Simulation summary

Within PBEsol at r2SCAN's lattice, the titanium–hydrogen complex (Ti_Al–H_i) in aluminium nitride (Cs geometry, charge q = 0) is found to have a H-Ti bond distance at the defect site of 1.732 Å.